Computed values

According to DFT (r2SCAN), CuMnNpS4 (space group Imma) has a Cu local moment of -0.10 μB, a Mn local moment of 3.88 μB and a Np local moment of 2.93 μB.

At the DFT (r2SCAN) level, Ba5Au2 (space group C2/c) shows an Au local moment of 0.03 μB.

At the r2SCAN+U+rVV10 level, BaCu2MnCl8 (space group C2/m) shows a Cu local moment of -0.54 μB and a Mn local moment of 4.33 μB.

At the DFT (r2SCAN) level, cobalt gallium carbide (Co$_{3}$GaC) (space group Pm$\bar{3}$m) shows a Co local moment of 0.99 μB and a Ga local moment of -0.03 μB.

According to r2SCAN+U, Sr3Ce(CO3)3(PO4) (space group R3m) has a Ce local moment of 0.95 μB.

According to DFT (r2SCAN), yttrium iron germanide (YFe$_{2}$Ge$_{2}$) (space group I4/mmm) has a Fe local moment of 2.77 μB and a Ge local moment of -0.05 μB.

At the DFT (r2SCAN) level, barium americium tantalum oxide (Ba$_{3}$AmTa$_{2}$O$_{9}$) (space group P$\bar{3}$m1) shows an Am local moment of 5.74 μB and a Ta local moment of 0.08 μB.

At the DFT (r2SCAN) level, lithium barium plutonium nitride (LiBaPu$_{2}$N$_{4}$) (space group Cmcm) shows a Pu local moment of 3.42 μB.

According to DFT (r2SCAN), the Sc-Fe-Au compound Sc$_{5}$Fe$_{2}$Au (space group I4/mcm) has a Fe local moment of 2.23 μB.

According to r2SCAN+U, MnCr2F8 (space group I-42m) has a Mn local moment of 4.22 μB and a Cr local moment of 2.40 μB.

At the DFT (r2SCAN) level, scandium titanium antimonide (ScTi$_{3}$Sb$_{2}$) (space group I4mm) shows a Sc local moment of 0.04 μB.

According to DFT (r2SCAN), the Ce-Mg-Ni compound Ce$_{2}$MgNi$_{2}$ (space group P4/mbm) has a Ce local moment of 0.50 μB and a Ni local moment of -0.11 μB.

At the r2SCAN+U level, La$_{3}$PuO$_{6}$Cl$_{3}$ (space group P2$_{1}$) shows a Pu local moment of 2.19 μB.

According to DFT (r2SCAN), the Sc-Fe-Co compound Sc$_{3}$Fe$_{2}$Co$_{7}$ (space group R$\bar{3}$m) has a Fe local moment of 2.81 μB.

According to DFT (r2SCAN), the Fe-Pd-Pt compound FePdPt$_{6}$ (space group P4/mmm) has a Fe local moment of 3.53 μB and a Pd local moment of 0.16 μB.

At the DFT (r2SCAN) level, CuMgIn4S8 (space group R3m) shows a Cu local moment of 0.34 μB.

According to DFT (r2SCAN), nickel titanium vanadium sulfide (NiTiVS$_{4}$) (space group Imma) has a Ni local moment of -0.89 μB, a Ti local moment of 0.25 μB and a V local moment of 1.64 μB.

At the DFT (r2SCAN) level, protactinium nickel hydride (PaNi$_{2}$H$_{6}$) (space group P6/mmm) shows a Pa local moment of 0.79 μB and a Ni local moment of 0.11 μB.

At the DFT (r2SCAN) level, the Gd-Rh-Pt compound GdRhPt (space group Imma) shows a Gd local moment of 7.14 μB, a Rh local moment of -0.11 μB and a Pt local moment of -0.04 μB.

At the r2SCAN+U level, bismuth platinum chromium oxide (BiPtCr$_{2}$O$_{8}$) (space group Cmmm) shows a Pt local moment of -0.12 μB and a Cr local moment of 2.29 μB.

According to r2SCAN+U, potassium neptunium fluoride (K$_{2}$NpF$_{6}$) (space group Immm) has a Np local moment of 2.60 μB.

At the DFT (r2SCAN) level, gold neptunium nitride (AuNpN) (space group P4/nmm) shows an Au local moment of -0.04 μB, a Np local moment of 2.63 μB and a N local moment of -0.21 μB.

According to DFT (r2SCAN), the Ni-Pt compound NiPt$_{2}$ (space group Cmcm) has a Ni local moment of 1.01 μB.

According to r2SCAN+rVV10, Eu$_{4}$OCl$_{6}$ (space group P6$_{3}$mc) has an O local moment of -0.08 μB.

According to r2SCAN+U, MnV$_{3}$(PO$_{4}$)$_{4}$ (space group Pm) has a Mn local moment of 3.97 μB.

At the DFT (r2SCAN) level, the Fe-Ni-Pd compound Fe$_{2}$Ni$_{3}$Pd$_{4}$ (space group C2/m) shows a Fe local moment of 3.23 μB.

According to DFT (r2SCAN), the Mn-Pt-Cu compound MnPtCu$_{2}$ (space group P4/mmm) has a Mn local moment of 4.07 μB, a Pt local moment of 0.25 μB and a Cu local moment of 0.13 μB.

At the DFT (r2SCAN) level, Co2Ni5Pt5 (space group C2/m) shows a Co local moment of 2.18 μB.

At the r2SCAN+U level, LaVF5 (space group C2/c) shows a V local moment of 2.25 μB.

At the DFT (r2SCAN) level, uranium copper germanide (UCuGe) (space group P$\bar{6}$m2) shows a U local moment of 2.51 μB and a Ge local moment of -0.07 μB.

According to r2SCAN+U, cesium potassium plutonium chloride (CsKPuCl$_{6}$) (space group Cc) has a Pu local moment of 3.86 μB.

At the DFT (r2SCAN) level, the Hf-Zr-Zn compound Hf$_{2}$ZrZn$_{9}$ (space group R$\bar{3}$m) shows a Hf local moment of 0.32 μB and a Zr local moment of 0.25 μB.